DFT (r2SCAN) predicts that argon in an interstitial position in ordered Ga0.25Al0.75P in P-43m (alloy with ordered site occupancies) has a distance from the Ar atom to its nearest neighbour, Ga (charge +2) of 2.50 Å and a distance from the Ar atom to its nearest neighbour, Al (charge 0) of 2.49 Å.